Computed values

rock-salt SnS (space group Fm-3m, #225), hole carriers | HSE06 with spin–orbit coupling | Seebeck coefficient at 600 K and a carrier concentration of 1e+18 cm⁻³ -16 μV K⁻¹ | Seebeck coefficient at 600 K and a carrier concentration of 1e+19 cm⁻³ 58 μV K⁻¹ | Seebeck coefficient at 600 K and a carrier concentration of 1e+20 cm⁻³ 115 μV K⁻¹ | Seebeck coefficient at 600 K and a carrier concentration of 1e+21 cm⁻³ 57 μV K⁻¹
tetragonal Ca2Ge7O16 (space group P-4b2, #117), electron transport | r2SCAN with spin–orbit coupling | Seebeck coefficient at 600 K and a carrier concentration of 1e+18 cm⁻³ -462 μV K⁻¹ | Seebeck coefficient at 600 K and a carrier concentration of 1e+19 cm⁻³ -267 μV K⁻¹ | Seebeck coefficient at 600 K and a carrier concentration of 1e+20 cm⁻³ -105 μV K⁻¹
cubic Cs2LiY(BH4)6 (space group Fm-3, #202), electron transport | HSE06 with spin–orbit coupling | Seebeck coefficient at 600 K and a carrier concentration of 1e+18 cm⁻³ -749 μV K⁻¹ | Seebeck coefficient at 600 K and a carrier concentration of 1e+19 cm⁻³ -550 μV K⁻¹ | Seebeck coefficient at 600 K and a carrier concentration of 1e+20 cm⁻³ -353 μV K⁻¹ | Seebeck coefficient at 600 K and a carrier concentration of 1e+21 cm⁻³ -159 μV K⁻¹
thortveitite-type Y2Si2O7, electron transport | r2SCAN with spin–orbit coupling | Seebeck coefficient at 600 K and a carrier concentration of 1e+18 cm⁻³ -510 μV K⁻¹ | Seebeck coefficient at 600 K and a carrier concentration of 1e+19 cm⁻³ -314 μV K⁻¹ | Seebeck coefficient at 600 K and a carrier concentration of 1e+20 cm⁻³ -138 μV K⁻¹ | Seebeck coefficient at 600 K and a carrier concentration of 1e+21 cm⁻³ -57 μV K⁻¹
triclinic TiNbSbO6 (space group P-1, #2), hole carriers | HSE06 with spin–orbit coupling | Seebeck coefficient at 600 K and a carrier concentration of 1e+18 cm⁻³ 657 μV K⁻¹ | Seebeck coefficient at 600 K and a carrier concentration of 1e+19 cm⁻³ 459 μV K⁻¹ | Seebeck coefficient at 600 K and a carrier concentration of 1e+20 cm⁻³ 264 μV K⁻¹ | Seebeck coefficient at 600 K and a carrier concentration of 1e+21 cm⁻³ 91 μV K⁻¹
orthorhombic Sr2ScAlSe5 (space group Cmc21, #36), electron transport | HSE06 with spin–orbit coupling | Seebeck coefficient at 600 K and a carrier concentration of 1e+18 cm⁻³ -537 μV K⁻¹ | Seebeck coefficient at 600 K and a carrier concentration of 1e+19 cm⁻³ -341 μV K⁻¹ | Seebeck coefficient at 600 K and a carrier concentration of 1e+20 cm⁻³ -160 μV K⁻¹ | Seebeck coefficient at 600 K and a carrier concentration of 1e+21 cm⁻³ -32 μV K⁻¹
tetragonal MgTiNi2Sb2 (space group I-42d, #122), hole carriers | HSE06 with spin–orbit coupling | Seebeck coefficient at 600 K and a carrier concentration of 1e+18 cm⁻³ 407 μV K⁻¹ | Seebeck coefficient at 600 K and a carrier concentration of 1e+19 cm⁻³ 388 μV K⁻¹ | Seebeck coefficient at 600 K and a carrier concentration of 1e+20 cm⁻³ 221 μV K⁻¹ | Seebeck coefficient at 600 K and a carrier concentration of 1e+21 cm⁻³ 102 μV K⁻¹
trigonal SrZnO2 (space group P3121, #152), hole carriers | HSE06 with spin–orbit coupling | Seebeck coefficient at 600 K and a carrier concentration of 1e+18 cm⁻³ 836 μV K⁻¹ | Seebeck coefficient at 600 K and a carrier concentration of 1e+19 cm⁻³ 638 μV K⁻¹ | Seebeck coefficient at 600 K and a carrier concentration of 1e+20 cm⁻³ 440 μV K⁻¹ | Seebeck coefficient at 600 K and a carrier concentration of 1e+21 cm⁻³ 245 μV K⁻¹